DFT results

| Formula | Space group | System | Method | Remark | Result |
|---|---|---|---|---|---|
| orthorhombic ZrSnO₄ | Cmmm | - | r²SCAN | - | density 6.06 g/cm3; energy relative to competing phases 41 meV atom⁻¹; atomisation energy per atom 6.15 eV per atom |
| tetragonal ScNi₄P₂ | P4₂/mnm | - | phonons alone in r2SCAN, at 300 K | - | electron mean free path λ at room temperature (r2SCAN, with any SOC correction) 4.0 nm; intrinsic (phonon-limited) resistivity ρe-ph at room temperature (r²SCAN plus SOC correction, if any) 44.42 μΩ cm |
| Bi2SbSe4 | C2/m | - | r2SCAN+rVV10 | - | density 6.75 g/cm3; energy relative to competing phases 129 meV atom⁻¹; atomisation energy per atom 2.92 eV per atom; D(EF) 0.28 per eV per atom |
| trigonal Nb₂C | P3̄m1 | - | GGA-PBEsol | - | logarithmic average phonon frequency ω_log 16.3 meV; defect-free London length λL 73 nm; ξ0 (clean limit) 1210 nm; λ⟨ω²⟩ 386 meV² |
| cubic Gd₂RhIr | Fm3̄m | - | r²SCAN | - | shear modulus 38 GPa; elastic modulus (E) 104 GPa |
| monoclinic Sm(OH)₂Br | P2₁/m | - | HSE06+D3 | 4f moments left out | total magnetic moment per atom 0.00 μB/atom |
| tetragonal Mn₆RhPt(110) surface | P4/mmm | - | r²SCAN | - | surface energy σ 1.94 J/m2 |
| CdSiAsP | Cc | (010) surface | r²SCAN | - | surface energy σ 0.71 J/m2 |
| TaFePt6 | P4/mmm | - | r²SCAN | - | density 19.27 g/cm3; energy relative to competing phases -17 meV atom⁻¹; atomisation energy per atom 6.39 eV per atom; D(EF) 0.52 per eV per atom |
| cubic Ba₂InSbO₆ | Fm3̄m | - | r²SCAN | - | bulk elastic modulus 149 GPa |
| orthorhombic Ba₂LaCu₃O₇ | - | - | r²SCAN | - | shear modulus 62.1 GPa; elastic modulus (E) 160 GPa |
| tetragonal In₁₁Se₁₆ | P4̄m2 | - | r2SCAN, for the best-conducting or the mean polarisation | above a zero of ε1 at 0.82 eV that is too damped to count | lowest plasmon energy (best-conducting or mean polarization) 15.53 eV |